Simulation summary

antiperovskite CSm3Tl, mobile holes (h⁺); HSE06; highest power factor normalised by the relaxation time at 300 K 15 ×10¹⁰ W/(m K² s); highest power factor normalised by the relaxation time at 600 K 50 ×10¹⁰ W/(m K² s); highest power factor normalised by the relaxation time at 900 K 73 ×10¹⁰ W/(m K² s)
AgO14P4Ru2 (space group P-1), calculated at 300 K; r2SCAN; percentage share of four-phonon interactions in the scattering of heat-conducting phonons 25
scheelite-type CaF4Zn, F interstitial, defect formation energy minimized over growth conditions; r2SCAN with HSE06 band edges (remark: further charges may be stable); formation energy for EF in the middle of the band gap -0.27 eV
CuIn3P2Te2 (space group P-4m2); HSE06+SOC; relaxation-time-normalized electrical conductivity of the undoped crystal at 300 K 1.7e-06 ×10¹⁸ per Ω m s
D019 Co3Mo; r2SCAN+SOC; MAE/V 0.30 MJ/m³; anisotropy energy E_ani 0.029 meV per magnetic atom
Ge2IrLaNi (space group I-4m2); r2SCAN+SOC; La orbital moment for magnetization along the c axis 0.013 μ_B; Ni orbital moment for magnetization along the c axis 0.025 μ_B; Ir orbital moment for magnetization along the c axis 0.046 μ_B; Ge orbital moment for magnetization along the c axis 0.003 μ_B; orbital magnetic moment of lanthanum with spins along the a axis 0.001 μ_B; orbital magnetic moment of nickel with spins along the a axis 0.007 μ_B
film of Cu3NbS4(110) [P-43m] on BN(110) [F-43m]; r2SCAN+rVV10; ideal work of separation (W_sep) 0.36 J m⁻²
F6KTe (space group R-3m); r2SCAN; formation energy from the elements -2.38 eV atom⁻¹
SrCaLaBiO6 (space group Pc), holes; r2SCAN+SOC (remark: The holes are so heavy that they may hop rather than move in bands, which the calculation assumes); highest power factor normalised by the relaxation time at 900 K 15 ×10¹⁰ W/(m K² s)
IrNb2Si2 (space group P4/mbm); r2SCAN; ηQ(Si) 0.36
ordered Hf0.5Zr0.5CoIrZn (space group P-4m2), 193Ir Mössbauer spectroscopy; r2SCAN; QS(Ir) 0.36 mm/s; electric field gradient Vzz at Ir 2.11 ×10²¹ V/m²; ηQ(Ir) 0.78
Pt(001) on Si3N4(10−10) (α-silicon nitride structure); r2SCAN+rVV10 (remark: this method failed its lab check); separation work 2.25 J m⁻²; interfacial work of adhesion (bounded above by 2γ of the metal) 2.25 J m⁻²; Young–Dupré contact angle 93 °
Ag3AsO4 (space group C2/c); HSE06+SOC; S_undoped(600 K) with DOS scattering -1088 uV/K
Mo2O8Sb (space group C2/m); r2SCAN+U+rVV10; Mo 4d orbital occupancy per atom 3.4; occupied Mo 4d band centre relative to the VBM -6.10 eV; Sb 5s orbital occupancy per atom 0.6; occupied Sb 5s band centre relative to the VBM -10.69 eV; Sb 5p orbital occupancy per atom 1.0; occupied Sb 5p band centre relative to the VBM -7.55 eV
monoclinic O2Zr (space group P21/c), Co incorporated on the Zr sublattice, defect formation energy minimized over growth conditions; r2SCAN with HSE06 band edges; formation energy (charge +3, Fermi level at VBM) 1.08 eV; formation energy (charge +2, Fermi level at VBM) 0.96 eV; formation energy (charge +1, Fermi level at VBM) 1.65 eV
SrEu2SbI3 (space group P4/mmm); r2SCAN+U; θCW -27 K